Simulation summary

crystal, space group, case, functional, remark, result
gas-phase reaction Sn(OH)2 → Sn(OH) + OH, -, -, a collision-limit estimate on ωB97M-V//PBE0-D3(BJ), not checked against measurements, "log10(k∞,max/s⁻¹) at 200 °C -26.5; log10(k∞,max/s⁻¹) at 300 °C -18.9; log10(k∞,max/s⁻¹) at 400 °C -13.5"
reaction CCHCHCHC* → CHCHCHC* + C* on Si-terminated hexagonal MoSi2(10-11), -, -, harmonic transition-state theory on optB88-vdW//rev-vdW-DF2, "the same calculation in rev-vdW-DF2 missed its lab check on barriers; the saddle has no imaginary mode on a rigid slab; the surface itself rearranges; the barrier may be too low, as DFT didn't follow the whole path", "log10 of the rate constant of the forward reaction in s⁻¹ at 200 °C -4.6; log10 of the rate constant of the forward reaction in s⁻¹ at 300 °C -1.6; log10 of the rate constant of the forward reaction in s⁻¹ at 400 °C 0.5; log10 of the reverse rate coefficient in s⁻¹ per surface site at 300 °C, for unit coverages of the reacting species 1.6"
Si(100) 2×1 with both atoms of every dimer bearing one F, -, "etch step (*Si)2(*SiF)Si• + CHF3(g) → (*Si)2(*SiF)SiF + CHF2(g) (the dangling bond taking F from CHF3), cell area 1.18 nm²", RPBE//r2SCAN+rVV10, r2SCAN+rVV10 missed its lab check on barriers; its electronic state is in doubt; semilocal DFT tends to lower or remove radicals' barriers, "energy barrier from the adsorbed state 0.94 eV; ETS relative to the separated reactants 1.12 eV; barrier for the reverse step, starting from the adsorbed products 1.13 eV; effective barrier including desorption, defined as the largest rise from any state to a later state 1.12 eV"
amorphous HfO2 with 6.7 OH/nm², -, "reaction C3H9Si* + H2 → C3H10Si + H* at a full inhibitor layer of (dimethylamino)trimethylsilane (bound by SiMe3(NMe2) + H* → SiC3H9* + C2H7N; 2.5 per nm²), supercell area of 1.19 nm²", ωB97M-V//r2SCAN+rVV10, r2SCAN+rVV10 missed its lab check on layers' densities and losses; one patch of a glass that a learned potential made, "reaction barrier from the adsorbed state 2.45 eV; apparent activation energy relative to the separated reactants 2.30 eV; reaction energy to the adsorbed products, relative to the separated reactants 0.76 eV; reaction energy from the separated reactants to the separated products 1.34 eV; reaction energy for desorption of the gaseous product 0.58 eV"
gas-phase dissociative electron attachment e⁻ + BMe2(NMe2) → BMe2 + NMe2⁻, -, -, r2SCAN-D4//ωB97X-D3(BJ), not checked against measurements, thermochemical onset at 0 K 4.47 eV
gaseous FeH2, -, name: iron dihydride, PBE0-D3(BJ)//ωB97X-D3(BJ), not checked against measurements, VIE 9.83 eV; first adiabatic ionization energy (cation relaxes to a rearranged structure) 7.76 eV; vertical EA 0.96 eV; electron affinity E(optimized neutral) − E(optimized anion) 0.95 eV; vertical detachment energy (VDE) of the anion 0.97 eV
gas-phase reaction TaH5 + NH3 → TaH4(NH2) + H2, -, -, transition-state theory on CCSD(T)//ωB97M-V, not checked against measurements; the reactants first form a complex; the barrier from the reactants' complex may be much higher, log10 of the rate per molecule in s⁻¹ at a co-reactant partial pressure of 100 Pa and 200 °C 6.6; log10 of the rate per molecule in s⁻¹ at a co-reactant partial pressure of 100 Pa and 300 °C 5.9; log10 of the rate per molecule in s⁻¹ at a co-reactant partial pressure of 100 Pa and 400 °C 5.5
gas-phase reaction SiCl2(NHMe2) → SiCl2 + HNMe2, -, -, PBE0-D3(BJ), -, "d_reactant(Si-N), leaving ligand 2.027 angstrom; Σ(Wiberg-Mayer bond orders) to the leaving ligand 0.54; relaxed force constant of the dissociating bond 107 N/m; net Bader charge on the leaving group in the reactant 0.04 e; electronic dissociation energy to unrelaxed fragments 144 kJ/mol"
AlN(10-10) with NH2 and H coadsorbed one per site on all first-layer Al and N atoms respectively, -, "band of the rock of CH3 bonded to N (mixed with the rock of CH3 bonded to C; the 2nd highest in wavenumber of 3 such; 5 modes per cell) at the reacting site after the step N-H* + Hf(NEtMe)4 → N-Hf(NEtMe)3* + HNEtMe, simulation cell of 0.9 nm²", rev-vdW-DF2, the product may have lower forms, intensity-weighted average harmonic wavenumber 1105 cm-1
"Pca2₁ HfO2 with 6.25% Er on cation sites, compensated by vacancies on 1.56% of O sites", -, "(111) epitaxial film, -2% biaxial strain, alloy modeled by one Hf30Er2O63 SQS", DFT-LDA, not checked against measurements, cell length a 5.144 angstrom; b 4.957 angstrom; c-axis lattice parameter 5.003 angstrom
reaction Rh(C2H4)2(Cp)* → Rh(C2H4)(Cp)* + C2H4* on Rh(111), -, -, RPBE//rev-vdW-DF2, this method puts whole depositions too far uphill, ΔrE for separately adsorbed species -0.77 eV
a-InGaO (In:Ga = 1:1), -, "O atom (bonded to 1 In and 2 Ga; 3.08 Å from the defect) at an O vacancy (charge 0; the missing O was bonded to 2 In and 1 Ga; nearest metals In at 1.6 Å, In at 1.8 Å, Ga at 2.2 Å, Ga at 3.6 Å and Ga at 3.7 Å)", r2SCAN meta-GGA, such values missed their lab check; a learned potential made the glass, ¹⁷O quadrupole coupling constant (C_Q) 6.38 MHz; asymmetry parameter η of the electric field gradient tensor 0.22
O2 at the S site of a free-standing CdI2-type (1T) SnS2 monolayer, -, -, rev-vdW-DF2, one charge is never the lowest in HSE06 (negative U); such values missed their lab check, (2+/+) defect level above the top of the valence band 0.10 eV; (2+/+) defect level below the bottom of the conduction band 1.38 eV; (+2/+1) transition level referenced to vacuum -6.84 eV; (+/0) defect level above the top of the valence band -0.10 eV; (+/0) defect level below the bottom of the conduction band 1.59 eV; (+1/0) transition level referenced to vacuum -7.05 eV
free-standing (001) slab of polar orthorhombic (Pca21) Hf0.5Zr0.5O2 with 6 cation layers, -, "polar axis ∥ c, alternating Hf/Zr planes, 2 HF added per face per 26 Å², +/− faces from as-cut P", r2SCAN+rVV10, "not checked against measurements; the film left that phase as it relaxed, and what it became depends on the search", expansion (+) or contraction (−) of the 1–2 cation layer spacing relative to bulk (numbering starts at the face the polarization points toward) 10.5 %; expansion (+) or contraction (−) of the 2–3 cation layer spacing relative to bulk (numbering starts at the face the polarization points toward) -7.9 %; expansion (+) or contraction (−) of the 3–4 cation layer spacing relative to bulk (numbering starts at the face the polarization points toward) 11.3 %; expansion (+) or contraction (−) of the 4–5 cation layer spacing relative to bulk (numbering starts at the face the polarization points toward) -7.8 %; expansion (+) or contraction (−) of the 5–6 cation layer spacing relative to bulk (numbering starts at the face the polarization points toward) 10.5 %
InGaZnO4, No. 10, "point defect Sb_Ga, Ga and Zn ordered in rows, charge +1, spin 1/2, about Cs symmetry, nucleus: Ga with 5 O at 1.85 to 2.24 Å, 3.43 Å from the atom with the most spin, mean of 2 alike", PBEsol on HSE06 geometries, this charge is never the stable one; the isotropic part lacks core polarization, A_iso(⁶⁹Ga) 148 MHz; ⁶⁹Ga anisotropic hyperfine parameter b (A∥ = a + 2b) 4.89 MHz
precursor complex in the gas-phase ligand metathesis of NbCl5 with SiH(CH3)3 giving NbHCl4 and SiCl(CH3)3, -, total electron spin 0, r2SCAN-D4//ωB97X-D3(BJ), not checked against measurements, ΔH_298 with respect to the isolated reactants -40.8 kJ/mol
an adlayer of CH3 on Mo(321), -, 1.11 nm² cell, RPBE//rev-vdW-DF2, -, "ΔE_ads per adsorbate (mean, 0.9 nm^-2, negative = exothermic) -2.34 eV; ΔE_ads per adsorbate (mean, 3.6 nm^-2, negative = exothermic) -2.19 eV; ΔE_ads per adsorbate (mean, 5.4 nm^-2, negative = exothermic) -2.04 eV; ΔE_ads per adsorbate (mean, 7.2 nm^-2, negative = exothermic) -1.96 eV; ΔE_ads per adsorbate (mean, 9.0 nm^-2, negative = exothermic) -1.76 eV; ΔE_ads per adsorbate (mean, 9.9 nm^-2, negative = exothermic) -1.60 eV"
gaseous Ni(CO)3(PF3), -, name: tricarbonyl(trifluorophosphine)nickel, ωB97X-D3(BJ), -, ZPE correction 0.943 eV
an isolated pair of neutral Li and As atoms, -, "lowest electronic state found, relative to the separate atoms", scalar-relativistic PBE0, not checked against measurements, pair interaction energy at an interatomic distance of 0.35 Å 573.7 eV; pair interaction energy at an interatomic distance of 0.4 Å 419.1 eV; pair interaction energy at an interatomic distance of 0.45 Å 313.7 eV; pair interaction energy at an interatomic distance of 0.5 Å 237.1 eV; pair interaction energy at an interatomic distance of 0.6 Å 136.8 eV; pair interaction energy at an interatomic distance of 0.7 Å 81.00 eV
"H adsorbed on clean Al(100), coverage 25.1 nm⁻²", -, "removal of one surface atom as AlH3(g), cell area 1.27 nm²", RPBE//r2SCAN+rVV10, "not checked against measurements; a rebuilt layer, which a real surface needn't reach; an upper bound", "energy cost of removal at the easiest site found, with any ligands abstracted from the surface 1.13 eV"
Co(0001)-mediated cleavage SiHN(C(CH3)(NCH(CH3)2))(CH(CH3)2)_ads → iPr-amd_ads + SiH_ads, -, "iPr-amd: N,N'-diisopropylacetamidinate", rev-vdW-DF2, -, "d(N–Si) at the transition state for the bond being cleaved 2.61 angstrom; imaginary frequency of the transition state (magnitude, rigid slab) 103 cm-1; transition-state net Bader charge of the adsorbate -0.09 e; zero-point energy correction to the forward activation energy -0.06 eV"
reaction NbH3Cp2* → NbH3(cyclo[CCHCHCHCH])(Cp)* + H* on Si-terminated NbSi2(10-12), -, -, optB88-vdW//rev-vdW-DF2, "the same calculation in rev-vdW-DF2 missed its lab check; the barrier may be far too high, as the path may not begin at the reactant's lowest pose", "forward barrier Ea,fwd, referenced to the adsorbed reactant 0.48 eV; energy of the activated complex relative to the reactant in the gas phase -1.06 eV"
SiCl3N(CH3)2 on Co/Si-terminated CoSi2(110), -, -, detailed balance with unit sticking on r2SCAN+rVV10//rev-vdW-DF2, the same calculation in rev-vdW-DF2 missed its lab check on binding energies, log10(k_des/s⁻¹) at 200 °C 9.5; log10(k_des/s⁻¹) at 300 °C 10.8; log10(k_des/s⁻¹) at 400 °C 11.7
α-quartz SiO2, -, "F_O-F_O associate, charge -1, spin 1/2, about C1 symmetry, nucleus: Si with 3 O at 1.65 to 1.68 Å and 1 Si at 2.35 Å, 2.35 Å from the atom with the most spin", DD-PBE0 on HSE06 geometries, this charge is never the stable one; the isotropic part lacks core polarization, ²⁹Si Fermi contact term -535 MHz; b(²⁹Si) (A∥ = a + 2b) -25.4 MHz
the gas-phase ion-pair formation e⁻ + Hf(NMe2)(OMe) → Hf(NMe2)⁺ + OCH3⁻ + e⁻, -, -, ωB97M-V//ωB97X-D3(BJ), not checked against measurements, thermochemical onset at 0 K 9.52 eV
W3CoB3, No. 63, "r²SCAN geometry, a < b < c setting", r2SCAN + SOC + Boltzmann transport with a constant mean free path, the same calculation in r2SCAN missed its lab check; the mean Hall coefficient's sign depends on the scattering that is assumed, apparent carrier concentration from the magnitude of the mean Hall coefficient at 295 K 1.68 ×10²² cm⁻³; Hall mobility per nm of mean free path at 295 K 1.62 cm2/V·s
single gas-phase pair of neutral He and Pt atoms, -, putative electronic ground state, scalar-relativistic r2SCAN, -, energy of the HOMO with the atoms 0.35 Å apart -6.97 eV; energy of the HOMO with the atoms 0.4 Å apart -7.01 eV; energy of the HOMO with the atoms 0.45 Å apart -7.03 eV; energy of the HOMO with the atoms 0.5 Å apart -7.05 eV; energy of the HOMO with the atoms 0.6 Å apart -6.94 eV; energy of the HOMO with the atoms 0.7 Å apart -6.70 eV
zircon-type HfSiO4, -, "point defect V_Hf, charge +1, spin 1/2, about C1 symmetry, nucleus: O with 1 Si at 1.63 Å and 2 Hf at 2.12 to 2.33 Å, 2.68 Å from the atom with the most spin", HSE06 hybrid DFT, the state is in doubt, ¹⁷O Fermi contact term -9.30 MHz; b(¹⁷O) in A∥ = a + 2b -7.57 MHz; CQ(¹⁷O) 3.00 MHz; ηQ 0.85; integrated spin magnetization in the atom's Voronoi volume 0.041 electrons; atomic s spin population ρs (PAW sphere) 0.001 electrons
a-InZnO (In:Zn = 1:3), -, "Zn atom (bonded to 4 O; 3.81 Å from the defect) at an O vacancy holding one H (charge +1; as H on metal; the missing O was bonded to 1 In and 3 Zn; nearest metals Zn at 1.9 Å, In at 2.1 Å, Zn at 2.3 Å, Zn at 2.8 Å and Zn at 3.2 Å)", r2SCAN meta-GGA, such values missed their lab check; a learned potential made the glass, ⁶⁷Zn C_Q 51.0 MHz; asymmetry parameter η of the electric field gradient tensor 0.18
a-GaZnO (Ga:Zn = 5:1), -, "Zn atom (bonded to 5 O at 1.93 to 2.47 Å), pristine, quenched model 1", HSE06 on r2SCAN geometries, such values missed their lab check; a learned potential made the glass, ⁶⁷Zn C_Q 17.1 MHz
amorphous In-Ga oxide (In:Ga = 1:5), -, "O atom (bonded to 1 In and 2 Ga; 2.72 Å from the defect) at an O vacancy (charge 0; the missing O was bonded to 3 Ga; nearest metals Ga at 1.4 Å, Ga at 1.5 Å, Ga at 2.3 Å, Ga at 2.7 Å and Ga at 3.4 Å)", HSE06 on r2SCAN geometries, such values missed their lab check; a learned potential made the glass; includes a lasting rearrangement of the glass, ¹⁷O quadrupole coupling constant (C_Q) -6.30 MHz
a-In–Ga–Zn–O with cation ratio In:Ga:Zn = 2:1:1, -, "Zn atom (bonded to 5 O; 2.46 Å from the defect) at interstitial H (charge +1; as a hydroxyl; nearest metals Ga at 2.3 Å, Zn at 2.5 Å, In at 2.7 Å, Ga at 2.7 Å and Zn at 2.8 Å)", LAK on r2SCAN geometries, "such values missed their lab check; a learned potential made the glass; the sign means little, as η is near 1", ⁶⁷Zn C_Q 28.3 MHz